First-principles data

Within TM, monoclinic Ga2S3 is found to have a theoretical widest gap near the Fermi level of 2.106 eV and a theoretical gap between filled and empty levels of 2.106 eV. Experimentally, it has an optical gap of 3.44 eV (α, monoclinic).